Calculated properties

Calculations on jeppeite (Ti6K2O13) with PBE+D3 yield a lattice parameter a of 15.612 Å, a lattice constant b of 3.795 Å, a lattice constant c of 9.158 Å and a unit cell parameter beta of 99.87 degrees.